[DFT-r2SCAN] orthorhombic PtRuV [Cmmm, orthorhombic]: modulus of elasticity in shear = 146.5 GPa, Young's modulus E = 370 GPa